With DFT-r2SCAN, we obtain for the (10-12) Co3Ta2Si surface (P63/mmc, hexagonal) a specific surface energy of 2.91 J/m².